Simulation summary

Calculations on interstitial H paired with Cl substituting for Mo in Mo [Im-3m, #229] (108-site supercell, pair distance 2.17 Å, no shared host neighbors, H coordinated to 3 Mo) with RPBE on rescaled r2SCAN geometries (remark: not checked against measurements) yield a binding energy Eb (positive values indicate an attractive interaction) of 0.436 eV.
Calculations on an O atom (bonded to 2 In and 2 Ga; 3.08 Å from the defect) at an O vacancy (charge 0; the missing O was bonded to 1 In, 2 Ga and 1 Zn; nearest metals Ga at 1.6 Å, Ga at 1.6 Å, In at 2.2 Å, Zn at 2.4 Å and In at 3.7 Å) in amorphous In-Ga-Zn oxide (In:Ga:Zn = 2:1:1) with LAK on r2SCAN geometries (remark: such values missed their lab check; a learned potential made the glass) yield a C_Q (e²qQ/h) of ¹⁷O of -2.93 MHz.
Calculations on a single Os adatom on the Ir(111) surface with transition-state theory on RPBE with r2SCAN+rVV10's prefactor (remark: the same calculation in r2SCAN+rVV10 missed its lab check on barriers; functionals disagree on its spin) yield an adatom hop rate per path along the easy diffusion direction at 25 °C of 18000 s⁻¹, an adatom hop rate per path along the easy diffusion direction at 100 °C of 760000 s⁻¹, an adatom hop rate per path along the easy diffusion direction at 250 °C of 5.5e+07 s⁻¹ and an adatom hop rate per path along the easy diffusion direction at 400 °C of 5.8e+08 s⁻¹.
With HSE06 on r2SCAN+rVV10 geometries, we obtain for a parallel bilayer of GaSe-type GaTe in AbbA BccB stacking (stacking sequence read from the bottom up, capital letters denote anions) (remark: not checked against measurements) an atom-averaged electrostatic potential of the upper layer minus that of the lower layer of -38.1 mV.
Calculations on an O atom (bonded to 2 Hf at 1.89 to 2.06 Å with an angle of 132°; 3.4 Å from the defect's centre; 3.2 Å into the amorphous HfO2 from the SiO2/HfO2 interface nearest the channel's lower face) at interstitial H (charge -1; 3.7 Å into the amorphous HfO2 from the SiO2/HfO2 interface nearest the channel's lower face) in a stack of HfO2 on Si(110) with an interfacial SiO2 layer with r2SCAN ΔSCF on HSE06 geometries (remark: atoms' shifts narrowly missed their lab check; one small model of the interface; includes a wider rearrangement of the stack; includes this model's interface dipole) yield an EB(O 1s) − mean EB(O 1s, interior of defect-free a-SiO2 on the upper channel face) of -2.82 eV.
With r2SCAN on r2SCAN+rVV10 geometries, we obtain for a surface Ta atom (bonded to 5 N, and to C of the adsorbate; 0.5 Å below the adsorbate-free surface's top heavy atom; one of 4 alike) beside intact adsorbed MgCp2 on distorted, bare (100) slab of cubic TaN (adsorbed at an areal density of 0.65/nm²) (remark: the thin slab distorts; the surface is metastable, as it has a lower form; partly dissociated, with a bond stretched by over 18%) a Bader atomic charge q(Ta) in the electronic ground state of 1.92 e, a final-state Bader charge of Ta, including the core-hole charge of 1.41 e and a range of initial-state Ta 4f7/2 core-level shifts among like atoms (max − min) of 0.22 eV.
With r2SCAN on r2SCAN+rVV10 geometries, we obtain for an S atom (bonded to 3 O and C) of intact adsorbed MeSO3H on hydroxylated monoclinic ZrO2(-111), with 4.5 bridging OH per nm² (coverage 0.75 per nm²) (remark: at best metastable, as a reacted form is lower; a bond of the surface opens) a Bader atomic charge q(S) in the electronic ground state of 3.15 e, a final-state Bader charge of S, including the core-hole charge of 2.30 e and a screening electrons gained by the adsorbate with the core hole (Bader count, which overstates charge transfer) of 0.13.
Calculations on a 5-atom Mn cluster on Ru(0001), with a quarter layer of O in hcp hollows (2×2) (lowest form found, unreacted with the surface) with r2SCAN+rVV10 (remark: this method missed its lab check; a larger cell may hold a lower, longer shape; rests on an intact structure that is metastable against reacting with the surface; the slab's magnetism may be an artefact) yield a cluster binding energy per atom vs. separated adatoms on the surface (positive = bound) of 0.20 eV, an energy required to detach a single atom from the cluster onto the bare surface as an isolated adatom of 0.14 eV, an energy released per atom on forming the adsorbed cluster from free gas-phase atoms (positive if exothermic) of 3.43 eV and a splitting energy into 3-atom + 2-atom adsorbed clusters of -0.03 eV.
Calculations on a reaction intermediate on the gas-phase addition pathway from CrO2Cl2 and BCl3 to CrO(BCl2O)Cl3 (total spin 0, having both the existing and the new bonds) with PW6B95-D3(BJ)//ωB97X-D3(BJ) (remark: not checked against measurements) yield a 298 K enthalpy referenced to the isolated reactants of 49.5 kJ mol⁻¹.
With HSE06, we obtain for a sodium-for-carbon substitution in 3C-SiC [F-43m, #216] (charge state +2, 1 unpaired electron, off-center Na) (remark: its small supercell probably lowers the symmetry; from a small supercell, whose images affect the defect strongly; rough, as an atom is too loosely held to be harmonic) a longitudinal force constant between Na and each of the 2 nearest Si atoms neighboring it or its starting site of 8.7 eV/Å² and a longitudinal spring constant between sodium and its 3rd through 4th nearest silicon atoms among the neighbors of its relaxed and initial positions of 4.2 eV/Å².
With binary-encounter-Bethe (BEB) theory on G0W0 levels//ωB97X-D3(BJ), we obtain for gaseous Nb(NtBu)H3 (name: (tert-butylimido)trihydridoniobium) (remark: not checked against measurements) a peak value of the total electron ionisation cross-section Q_ion of 20.4 Å² and an electron energy at the ionization cross section maximum of 70 eV.
With r2SCAN+rVV10, we obtain for the reaction F* + H* → HF(g) (recombinative desorption) at facing atoms of two dimer rows (Ge-F and Ge-H) on otherwise passivated Si(001)-(2×1):H surface (2.36 nm² supercell) (remark: a state with two lone dangling bonds may have a lower, spin-polarized form; its k-points omit Γ, so the gap may be too wide) a computed band gap of the thin slab after the reaction step (surface states included, any gas-phase product removed) of 1.02 eV.
Calculations on the etch step (*O)3SiF + HF(g) + NH3(g) → (*O)2SiF2 + *OH + NH3(g) (HF breaking the Si-O back bond, with NH3 as the proton's relay) on amorphous SiO2 with an areal fluorine density of 4.1 atoms/nm² (at the Si atom initially bonded to one F (1.56 Å) and three O (1.61, 1.62, 1.64 Å), 1.64 Å bond cleaved, 1.45 nm² surface cell) with r2SCAN+rVV10 (remark: one patch of a glass that a learned potential made; one site of one small amorphous model; the surface is metastable, as it has a lower form) yield a d(Si–F) of the new bond in the product of 1.57 Å and a d(O–H) of the new bond in the product of 0.96 Å.
Calculations on the reaction O-H* + InCp → O-In* + CpH (first ligand exchange) on amorphous InGaZnO4 with 6.9 OH per nm² (1.16 nm² cell) with rev-vdW-DF2//r2SCAN+rVV10 (remark: not checked against measurements; a ligand has slipped in that state; one patch of a glass that a learned potential made) yield an adsorption energy E_ads of the reactant (negative = exothermic) of -0.78 eV.
Calculations on the aqueous oxidation of the Al-P bond of Al(OH)2(H2O)-PH2 (a cluster model of AlP) by Br2 (3 further explicit waters, etchant at 1 mol/L, multistep oxidation) with ωB97M-V/SMD//B3LYP-D4 (remark: this method missed its lab check; includes the metal's uptake of water; the metal may hold too few waters) yield a ΔEel(separated reactants → reactant complex) of -63.4 kJ mol⁻¹, an electronic energy of the intermediate relative to the separated reactants (with the bond whole and no new group other than water on the metal after the oxidant has split) of -286.1 kJ/mol and an Eel(product complex) − Eel(separated reactants) of -436.8 kJ mol⁻¹.
With HSE06 ΔSCF, we obtain for an N atom (bonded to 3 Si at 1.72 to 1.73 Å; 2.8 Å from the defect's centre; 3.5 Å into the amorphous Si3N4 from the interface at the Ga face (0001) of GaN) at an N vacancy (charge +3; 5.1 Å into the amorphous Si3N4 from the interface at the Ga face (0001) of GaN) in a stack of Si3N4 on polar-face GaN (remark: atoms' shifts narrowly missed their lab check; one small model of the interface; includes a wider rearrangement of the stack; a lower structure may be missing; includes this model's interface dipole) a N 1s XPS peak shift towards higher binding energy from the mean peak position inside defect-free GaN of 1.31 eV.
With PBEsol on HSE06 geometries, we obtain for a barium-for-hafnium substitution in m-HfO2 (charge -1, spin 1/2, about C1 symmetry, nucleus: Hf with 7 O at 2.00 to 2.75 Å, 2.75 Å from the atom with the most spin) (remark: this charge is never the stable one; the isotropic part lacks core polarization) a ¹⁷⁷Hf isotropic hyperfine parameter a_iso of -11.9 MHz and a ¹⁷⁷Hf anisotropic hyperfine parameter b (A∥ = a + 2b) of 0.03 MHz.
Calculations on the ligand transfer F* + HCl → Cl* + HF, which hands Cl to a top Sc atom (originally bonded to 5 F) on ScF3(100) at its fivefold site (1.62 nm² cell) with r2SCAN+rVV10 (remark: this method missed its lab check on barriers; a barrierless path may exist; a higher saddle may lie on the way; a lower path may exist; a more strongly bound state lies off this path; the saddle covers only a later part of the step; the saddle may be that of another motion) yield a maximum energy climb along the path through desorption, from any state to a later one of 1.05 eV.
With optB86b-vdW on r2SCAN geometries, we obtain for Ta migration by the vacancy mechanism in NbN [P-6m2] (on Nb's site, paired with a vacancy of Nb) (remark: not checked against measurements) an impurity–vacancy binding energy (positive if attractive) of 0.01 eV.
With PBEsol, we obtain for diffusion of Cu along the coincidence interface between Ir(111) and N-terminated TiN(111) (16:13 coincidence cell, rotation angle 13.9°, TiN strained by 0.8% and 0.8%) (remark: the same calculation in r2SCAN missed its lab check; an idealized interface) a total activation energy for diffusion along [-101] of 1.75 eV, a total activation energy for diffusion along [1-21] of 1.75 eV, a minimum activation energy over directions, referenced to bulk diffusion of -2.61 eV and a ΔQ + E_seg for the direction of lowest activation energy, with ΔQ = Qgb − Q_bulk of -3.79 eV.
Calculations on a complex of a tantalum-for-hafnium substitution and the hydrogen interstitial in ordered Hf0.5Zr0.5O2 [Pc, #7] (polar orthorhombic phase, Hf and Zr in alternate (001) planes, charge -1, C1 symmetry, atom: the defect's H, with 1 Ta, 1 Zr, 3 O and 1 Hf as neighbours) with r2SCAN yield a highest local vibrational mode (LVM) frequency with only this atom allowed to move of 1650 cm⁻¹, an Einstein-oscillator wavenumber ν̃_E for one atom vibrating along its second-stiffest axis in an otherwise rigid lattice of 1434 cm⁻¹ and an Einstein-oscillator wavenumber ν̃_E for one atom vibrating along its axis of smallest force constant in an otherwise rigid lattice of 967 cm⁻¹.
Calculations on gas-phase abstraction from SiH(CH3)3 by atomic bromine to form Si(CH3)3 and HBr with ωB97X-D3(BJ) yield an interatomic distance R(Br-H) of the newly created bond in the second product of 1.42 Å, a Mayer bond order (MBO) of the newly formed Br–H bond in the second product of 0.99 and a q(Br) (Hirshfeld, second product) of -0.10 e.
Calculations on an ordered monolayer of the phosphonic acid C12H27O3P (R-PO(OH)2 → RPO3* + H2, R = dodecyl) on bare Al(111) substrate (2-molecule cell, 4.15 molecules/nm²) with BEEF-vdW on rev-vdW-DF2 geometries (remark: not checked against measurements) yield a Φ_bare of 4.27 eV.
With r2SCAN on HSE06 geometries, we obtain for As on N's site next to Fe on Ga's site in wurtzite GaN [P63mc] (charge -1, spin 2, about C1 symmetry, nucleus: Ga with 4 N at 1.90 to 1.96 Å, 3.27 Å from the atom with the most spin) (remark: the isotropic part lacks core polarization; in a test radical the isotropic part was over 25% off the all-electron value) an isotropic hyperfine parameter a(⁶⁹Ga) of 10.1 MHz and a ⁶⁹Ga anisotropic hyperfine parameter b (A∥ = a + 2b) of 0.72 MHz.
Calculations on the reaction Rh(cod)(Cp)* + O* → Rh(cod)* + cyclo[CH(O)CHCHCHCH]* on Rh(211) precovered with 7.9 O per nm² (1.78 nm² cell, cod: 1,5-cyclooctadiene) with r2SCAN+rVV10//rev-vdW-DF2 (remark: the same calculation in rev-vdW-DF2 missed its lab check on clean surfaces' barriers; the surface itself rearranges; the layer rearranges into a higher form than its reference, and a lower one may exist; an adsorbate's ring lies on the surface, and has nearly left its metal; the barrier may be too high, as the path starts above the reactants' lowest state; the barrier may be too low, as DFT didn't follow the whole path; DFT didn't follow the whole path; the slab's lower magnetic state isn't used) yield an activation energy relative to the separately adsorbed reactants of 2.01 eV.
Calculations on solute Ru atoms in Pd2Si [P-62m, #189] (chemical potentials bounded by the elemental phases or spontaneous vacancy formation, competing compounds not considered) with RPBE on r2SCAN geometries (remark: the same calculation in r2SCAN missed its lab check) yield an equilibrium activation energy for diffusion by the Pd vacancy mechanism, relative to its most stable site (Pd-rich limit) of 2.69 eV and an equilibrium Ea for Pd-vacancy-assisted diffusion from the ground-state site, Si-rich of 1.70 eV.
Calculations on the reaction BCl3(g) → BCl2* + Cl* (dissociative adsorption) at the two atoms of the upper terrace's last dimer (bare Si and bare Si) on otherwise H-passivated Si(001)-2×1 surface with rebonded SB steps (4.73 nm² surface cell) with transition-state theory on r2SCAN+rVV10 (remark: this method missed its lab check on barriers; a bare dimer is flat rather than buckled in some state; a barrierless path may exist) yield a log₁₀ of the rate of crossing the barrier from the gas, per free site, in s⁻¹, at p = 1 Torr and T = 400 °C of 3.9, a log₁₀ of the rate of crossing the barrier from the gas, per free site, in s⁻¹, at p = 1 Torr and T = 600 °C of 3.6, a log₁₀ of the rate of crossing the barrier from the gas, per free site, in s⁻¹, at p = 1 Torr and T = 800 °C of 3.5 and a log₁₀ of the rate of crossing the barrier from the gas, per free site, in s⁻¹, at p = 1 Torr and T = 1000 °C of 3.4.
Calculations on gaseous LaCl3(NMe3) (name: trichloro(trimethylamine)lanthanum) with binary-encounter-Bethe (BEB) theory on G0W0 levels//ωB97X-D3(BJ) (remark: not checked against measurements) yield a total electron-impact ionization cross section Q_ion(100 eV) of 25.9 Å², a total electron-impact ionization cross section Q_ion(200 eV) of 20.1 Å², a total electron-impact ionization cross section Q_ion(500 eV) of 11.6 Å² and a total electron-impact ionization cross section Q_ion(1000 eV) of 6.94 Å².
With HSE06, we obtain for a chromium-for-aluminum substitution in rhombohedral perovskite LaAlO3 (ground-state structure at each charge state q) (remark: rough, as the host's stress is far from linear; the supercell may bias an open shell's anisotropy; not checked against measurements) a defect level E(+2/+1) − Ev, hydrostatic strain with ΔV/V₀ = -1.5% of 0.461 eV, a defect level E(+2/+1) − Ev, hydrostatic strain with ΔV/V₀ = +1.5% of 0.447 eV, a Fermi level above EV at which the stable charge state changes between +2 and +1, with +2% biaxial strain in the (001) plane of 0.350 eV, a CTL (+2/+1) from the valence band edge at -1% strain, [100] uniaxial loading, most favourable orientation of 0.376 eV and a CTL (+2/+1) from the valence band edge at +1% strain, [100] uniaxial loading, most favourable orientation of 0.425 eV.
Calculations on an yttrium-for-zinc substitution in ordered Mg0.25Zn0.75Se [P-43m, #215] (atomically ordered alloy) with DD-RSH-CAM (remark: this method missed its lab check) yield a highest stable charge q of 1 e and a lowest stable charge state of 0.00 e.
With ωB97M-V//ωB97X-D3(BJ), we obtain for the gas-phase ligand-exchange reaction WO(CH3)3Cl + Al(CH3)3 → WO(CH3)4 + Al(CH3)2Cl (remark: not checked against measurements; the saddle lies below the separated products) a Δ‡H at 298 K (singlet PES, referenced to separated reactants) of -48.3 kJ mol⁻¹.
With r2SCAN with half a core hole, we obtain for an O atom (neighbours Ga at 1.86 Å (which has 4 O), Ga at 1.87 Å (5 O), Ga at 1.91 Å (4 O); 3.06 Å from the defect) at an O vacancy (charge +2; the missing O was bonded to 2 Ga; nearest metals Ga at 1.9 Å, Ga at 2.7 Å, Ga at 2.8 Å, In at 2.8 Å and Ga at 3.1 Å) in a-In-Ga-O (cation ratio In:Ga = 1:2) (remark: such values missed their lab check; a learned potential made the glass) an E_onset(with defect) − E_onset(without defect) for the same atom's O K-edge absorption of 0.10 eV and a change in oxygen K-edge X-ray absorption centroid energy from that of the same atom without the defect of 0.39 eV.